Computed values

## Ru2 Ta1 Ti1 [P-6m2, #187]
DFT (r2SCAN) results
formation energy: -0.14 eV per atom

## AuAl3 [P63/mmc]
PET-OMat-S (machine-learned potential) results
formation energy: -0.03 eV per atom

## Hf1 N2 Ti1 [R3m, #160]
DFT-PBEsol results
formation energy: -1.52 eV per atom

## In1 N2 Sc1 [P4/nmm, #129]
DFT (r2SCAN) results
formation energy: -1.06 eV per atom

## Ti1 Zn3 [Fm-3m, #225]
DFT (r2SCAN) results
formation energy: -0.11 eV per atom

## WTaC2 [Imm2]
DFT-PBEsol results
formation energy: -0.25 eV per atom

## Mo3Ru2Al [P4/mmm]
PET-OMat-S (machine-learned potential) results
formation energy: -0.03 eV per atom

## Ag1 Mo3 [Cmmm, #65]
DFT-PBEsol results
formation energy: 0.23 eV per atom

## Li2 Na1 P1 [Fm-3m, #225]
DFT-PBEsol results
formation energy: -0.56 eV per atom

## Al2 Pt1 Ti1 [P3m1, #156]
rev-vdW-DF2 results
remark: doubtful: it includes the strain energy of another functional's geometry
formation energy: -0.42 eV per atom

## Pb2 S2 Se1 Sn1 [I4/mmm, #139]
DFT (LDA) results
remark: doubtful: it includes the strain energy of another functional's geometry
formation energy: -0.54 eV per atom

## TiMoGe4 [P4/mmm]
WC results
formation energy: -0.31 eV per atom